Simulation summary

rhombohedral barium titanate, molybdenum in an interstitial position (Moᵢ)
functional: r2SCAN meta-GGA
remark: this charge state isn't settled
nearest-neighbour Mo–O distance, charge state 0: 2.13 Å

cluster of 3 Nb atoms on the clean β-Mo₂N(001) surface, most stable configuration found, no reaction with the surface
functional: DFT (PBEsol)
remark: the same calculation in r2SCAN+rVV10 missed its lab check; rests on an intact structure that is metastable against reacting with the surface; the program warned about an electronic state
E_bind per atom, free-atom reference (positive = stable): 6.53 eV

perovskite SrTiO₃:Ca,Hf (4 Ca_Sr + 4 Hf_Ti per 8 f.u.), one SQS supercell relaxed to zero stress, P1 symmetry, pseudocubic a ≤ b ≤ c
functional: DFT-LDA
remark: the same calculation in r2SCAN+rVV10 missed its lab check; the perovskite cell's tilts and polarity may come from its cation order; the cell is polar, so this may be a frozen ferroelectric's response; omits the quantum motion that keeps real SrTiO3 non-polar
a-axis soft-mode frequency: 78 cm⁻¹
soft-mode wavenumber along b: 66 cm⁻¹
soft-mode frequency along the c axis: 83 cm⁻¹
proportion of the ionic dielectric response along a arising from the soft phonon: 0.15
soft-mode fraction of the ionic dielectric constant along b: 0.10
fraction of the c-axis ionic permittivity due to the soft mode: 0.06

Si(SiH₃)₃-Br + HF₂⁻ (Si-Br cleavage in water, cluster model of halogen-etched Si), microsolvated by 3 extra waters, 1 mol/L etchant, associative route
functional: PBE0-D3(BJ)/SMD//B3LYP-D4
remark: this method missed its lab check; no saddle was found, so a constrained structure stands in for it
Gibbs free energy of the first transition state (Si-F bond formation) relative to the separated reactants at 25 °C: 27.4 kJ/mol
Gibbs free energy change ΔG on going from the separated reactants to the second TS (Si–Br scission) at 25 °C: -11.1 kJ/mol

Cl loss from SiCl₄* to give SiCl₃* and Cl* on the Si-terminated (101̄2) facet of TaSi₂ already carrying 6.5 I adatoms per nm², slab area 1.53 × 10⁻¹⁴ cm² per cell
functional: harmonic transition-state theory on optB88-vdW//rev-vdW-DF2
remark: the same calculation in rev-vdW-DF2 missed its lab check on clean surfaces' barriers; the surface itself rearranges; an adsorbed state may be short-lived; the barrier may be too high, as the path starts above the reactants' lowest state; the layer rearranges into a higher form than its reference, and a lower one may exist; the search may have missed a lower arrangement of the layer; DFT didn't follow the whole path; may be too fast, as any rise to the separated fragments isn't counted
log10 kf(200 °C) in s⁻¹: -20.2
log10 kf(300 °C) in s⁻¹: -14.6
log10 kf(400 °C) in s⁻¹: -10.7

zinc-blende boron nitride, nitrogen vacancy (V_{N}), total spin moment of 0 μB in the +3 charge state and 1 μB in the +2 charge state
functional: DD-r2SCAN
remark: such values missed their lab check
Franck–Condon shift dFC in charge state +3, from the geometry of charge state +2: 0.98 eV
Huang–Rhys factor in charge state +3, starting from the geometry of charge state +2: 9.7
effective phonon energy at charge +3, +3/+2 configuration coordinate: 95 meV
Franck–Condon shift dFC in charge state +2, from the geometry of charge state +3: 0.94 eV
Huang–Rhys factor in charge state +2, starting from the geometry of charge state +3: 9.3
effective phonon energy at charge +2, +3/+2 configuration coordinate: 94 meV

Ga₂O₃ (gallium oxide) (space group No. 12), β-Ga2O3 structure, b < c < a, β = 104°, uniaxial compression along [001], all other stress components relaxed
functional: r2SCAN meta-GGA
remark: not checked against measurements; approximate; only a few wavevectors were tested
true stress at the onset of the first instability (elastic): 27.9 GPa
nominal compressive strain at the onset of instability: 10.8 %

HI* → H* + I* on N(CH₃)₂-precovered Mo(110) (4.5 N(CH₃)₂/nm²), slab area 1.12 × 10⁻¹⁴ cm² per cell
functional: rev-vdW-DF2
remark: the layer rearranges into a higher form than its reference, and a lower one may exist; the saddle is mainly another motion than the bond's breaking
I–H distance in the transition state, breaking bond: 1.70 Å
imaginary frequency of the transition state (magnitude, rigid slab): 644 cm⁻¹
Bader charge on the adsorbate in the transition state (net): -0.06 e
zero-point energy correction to the forward activation energy: 0.00 eV

Hf₀.₅Zr₀.₅O₂ + 6.25 at.% Ca (cation basis), orthorhombic Pbca, antipolar, with 3.12% of O sites empty to balance the dopant charge, polar-phase (111) in-plane lattice, ε∥ = -2%, this phase in its lowest-energy epitaxial orientation, single quasirandom Hf₁₅Zr₁₅Ca₂O₆₂ supercell
functional: DFT (PBEsol)
remark: not checked against measurements
shortest pseudocubic lattice parameter: 4.992 Å
intermediate pseudo-cubic cell parameter: 5.077 Å
longest pseudocubic lattice parameter: 5.215 Å

hydroxylated α-Al₂O₃(0001) with a bridging OH density of 15.3 nm⁻², band of the umbrella of CH3 bonded to Si (3 modes per cell) at the reacting site before the step O-SiMe3* + Al2Me6 → O-Al2Me5* + SiMe4 (earlier: SiMe3(NMe2) binds at O-H and loses NMe2 as HNMe2), computational cell 1.4 nm² in area
functional: r2SCAN+rVV10
remark: not checked against measurements
infrared intensity per cell for polarization perpendicular to the surface: 31 km/mol

Si–O bond cleavage in SiF₃-OSi(OH)₃ (a cluster model of SiO₂) by H₃PO₄ in aqueous solution, 1 further explicit water, etchant at 1 mol/L, associative path
functional: LC-ωPBE-D3(BJ)/SMD//B3LYP-D4
remark: this method missed its lab check
effective activation Gibbs energy at 25 °C (maximum rise above the lowest preceding minimum, reactants included): 44.7 kJ/mol
log10 of the reaction rate per bond in 1/s from the Eyring equation at 25 °C with 1 M etchant: 5.0

isolated slab with 6 metal-atom layers built from bulk P21/c ZrO₂ in the (001) orientation, 2×1 in-plane supercell, bare slab, 1 La replacing Zr plus 1 F replacing O in a 54 Å² cell, dopants in the topmost cation layer
functional: one-shot HSE06 on r2SCAN+rVV10 orbitals and geometries
remark: not checked against measurements; the k-mesh can miss a band edge
ionisation energy at the face closer to the dopants: 7.39 eV
ionization energy I of the face farther from the dopants: 8.85 eV
EA (surface nearest the dopants): 1.87 eV
EA (far face): 3.33 eV
computed VBM–CBM gap (counting any surface states): 5.52 eV

zinc-blende gallium antimonide, titanium substituting for gallium (Ti_{Ga}), lowest-energy configuration for each charge state
functional: HSE06 hybrid DFT
remark: not checked against measurements
relaxation volume in charge state -1 with the Fermi level at the valence band maximum: 9.6 Å3
defect relaxation volume in charge state -1 at EF = E_CBM: -14.9 Å3
formation energy shift per percent of tensile biaxial (001) strain, q = -1, at EF = EV: -37 meV/%
formation energy change per unit tensile strain under [110] uniaxial stress, q = -1, EF at the valence band maximum: -18 meV/%

added Mn atom in a-Si₃N₄, charge state 0, averaged over the lowest-energy site in each cell
functional: r2SCAN+rVV10 on r2SCAN geometries
remark: not checked against measurements; a learned potential made the glass; the guest binds to a flaw of the glass in some cells
heat of solution relative to bulk Mn: -0.01 eV
insertion energy relative to an isolated Mn atom: -3.46 eV

loss of one H atom from adsorbed CH₂CHNH₂ to the Co/Si-terminated CoSi₂(110) surface, leaving CHCHNH₂* and H*
functional: RPBE//rev-vdW-DF2
remark: not checked against measurements
reaction energy with each species adsorbed separately: 0.19 eV

gas-phase ion-pair formation e⁻ + Mg(NEt2)(OH) → Mg(NEt2)⁺ (rearranged) + OH⁻ + e⁻
functional: CCSD(T)//ωB97X-D3(BJ)
remark: not checked against measurements
thermochemical threshold Eth(0 K): 9.57 eV